Simulation summary

Calculations on the reaction H2* → 2 H* on Mo(321) precovered with 3.6 N(CH3)2 per nm² (1.11 nm² cell) with rev-vdW-DF2 (remark: this method missed its lab check on clean surfaces' barriers) yield an activation energy of the reverse reaction from the separately adsorbed products of 1.37 eV, an E_TS − E(gas-phase reactant) of -0.29 eV and a change in transition-state energy from the clean surface, with both energies relative to the gas of 0.11 eV.
Calculations on Al on Hf's site next to Ti on Hf's site in HfZrO4 (Pc) (polar orthorhombic phase, Hf and Zr in alternate (001) planes, charge -1, atom: O with 1 Al at 2.01 Å, 2 Zr at 2.14 to 2.30 Å and 1 Ti at 2.26 Å, 2.0 Å from the defect) with HSE06 ΔSCF on r2SCAN geometries (remark: such values missed their lab check) yield an oxygen 1s core-electron binding energy minus its value at the same site in the defect-free lattice of -0.61 eV and a ΔE_B(O 1s) relative to the perfect-crystal O site average of -0.38 eV.
With DFT-r2SCAN, we obtain for Zn2SnO4 (P4122) with Sb on 6.25% of the Sn sites (7.7×10²⁰ cm⁻³) (periodic array of neutral dopants, at the undoped r2SCAN lattice) (remark: the same calculation in HSE06 missed its lab check) a change in the electron optical mass on including SOC (rigid bands of the undoped host filled with as many electrons) of 0.0 %.
With r2SCAN on HSE06 geometries, we obtain for the beryllium–nitrogen complex (Be_C–N_C) in cubic diamond (C) (charge 0, spin 1/2, about Cs symmetry, nucleus: C with 4 C at 1.53 to 1.55 Å, 4.01 Å from the atom with the most spin, mean of 2 alike) (remark: in a test radical the isotropic part was over 25% off the all-electron value) an isotropic ¹³C hyperfine coupling constant of 7.85 MHz and a b(¹³C) (where A∥ = a + 2b) of 3.55 MHz.
Calculations on missing O atom near the interface of amorphous ZrO2 with amorphous Al2O3 (5.2 Å into the amorphous Al2O3 from interface 1, at a site bonded to 3 Al) with DFT-r2SCAN (remark: one site in one model; a metastable level in HSE06; the same calculation in HSE06 missed its lab check) yield a defect level (+1/0) above E_V of a-ZrO2 of 1.75 eV.
Calculations on a Ga atom (bonded to 4 O; 3.03 Å from the defect) at an O vacancy holding two H (charge 0; as two H on metals; the missing O was bonded to 3 Ga; nearest metals Ga at 2.1 Å, Ga at 2.3 Å, Ga at 2.9 Å, Zn at 3.0 Å and Ga at 3.2 Å) in amorphous 1:4:1 indium-gallium-zinc oxide with DFT-r2SCAN (remark: such values missed their lab check; a learned potential made the glass; includes a lasting rearrangement of the glass) yield a nuclear quadrupole coupling constant C_Q of ⁷¹Ga of -17.6 MHz and an electric-field-gradient (EFG) asymmetry η of 0.37.
Calculations on O on As's site next to Te on As's site in zinc-blende GaAs (F-43m) (charge +1, spin 1/2, about C1 symmetry, nucleus: Ga with 4 As at 2.45 Å, 4.05 Å from the atom with the most spin, the lower in isotropic coupling's size of 2 such) with DFT-HSE06 (remark: this charge is never the stable one; the isotropic part lacks core polarization) yield a ⁶⁹Ga principal hyperfine coupling constant (smallest in magnitude) of 114 MHz, a ⁶⁹Ga principal hyperfine coupling constant (second largest in magnitude) of 116 MHz and a ⁶⁹Ga principal hyperfine coupling constant (largest in magnitude) of 131 MHz.
Calculations on the aqueous cleavage of the Si-N bond of Si(OSiH3)2(NH2)-NHSiH3 (a cluster model of silicon oxynitride) by HF with HCl (3 further explicit waters, etchant at 1 mol/L, its parts already together, associative path) with PBE0-D3(BJ)/SMD//B3LYP-D4 (remark: this method missed its lab check) yield a ΔG(separated reactants → reactant complex) at 25 °C of -18.6 kJ mol⁻¹, a G_rel of the Si–F bond-forming, H-transfer transition state TS1 (25 °C, zero at separated reactants) of -0.9 kJ mol⁻¹, a relative Gibbs energy of intermediate 1 (adduct, 25 °C, separated reactants = 0) of -34.2 kJ mol⁻¹, a Gibbs free energy of the second transition state (H transfer) relative to the separated reactants at 25 °C of -37.9 kJ mol⁻¹, a ΔG of the second intermediate vs. separated reactants (adduct, 25 °C) of -48.5 kJ mol⁻¹ and a Gibbs free energy of TS3 (Si-O bond formation) relative to the separated reactants at 25 °C of -31.4 kJ mol⁻¹.